KLaAu4O8 in I-4, No. 82, (001)-plane biaxial strain: +2%, cell clamped out of plane by DFT (PBEsol) -> total energy per atom referenced to zero strain 6.311 meV atom⁻¹, mean in-plane stress σ_∥ (positive = tensile) 3.752 GPa
LaYSc2O6 in P-3m1, No. 164, (0001)-plane biaxial strain: +2.25%, cell clamped out of plane by DFT-LDA -> total energy per atom referenced to zero strain 15.24 meV atom⁻¹, mean in-plane stress σ_∥ (positive = tensile) 7.798 GPa
cubic BaZrO3 in Pm-3m, -0.8% uniaxial strain along [110] by SevenNet-0 (machine-learned potential) -> total energy per atom referenced to zero strain 0.661 meV atom⁻¹, stress along the uniaxial loading direction (positive for tension) -1.721 GPa
GaHg in P213, No. 198, -1% uniaxial deformation along [001] by PET-OMAD-S (machine-learned potential) -> total energy per atom referenced to zero strain -4.164 meV atom⁻¹, stress along the uniaxial loading direction (positive for tension) 1.392 GPa
cubic Na3SbS4, +1% uniaxial deformation along [111] by DFT (PBEsol) -> total energy per atom referenced to zero strain 0.028 meV atom⁻¹, stress along the uniaxial loading direction (positive for tension) 0.060 GPa
InAlP2 in P-4m2, No. 115, uniaxial ε_[001] = +2.4%, ε_⊥ = 0 by GFN1-xTB (tight binding) -> total energy per atom referenced to zero strain 3.810 meV atom⁻¹, stress along the uniaxial loading direction (positive for tension) 2.118 GPa
LiCl in P63mc, +4.5% shear strain between [0001] and [11-20] by PET-MAD-S 1.6 (machine-learned potential) -> total energy per atom referenced to zero strain 1.048 meV atom⁻¹, shear stress 0.353 GPa
Pb2Sn8Se5Te5 in Cm, -2.4% biaxial strain in the (001) plane, other dimensions held by DFT (PBEsol) -> total energy per atom referenced to zero strain 12.25 meV atom⁻¹, mean in-plane stress σ_∥ (positive = tensile) -3.033 GPa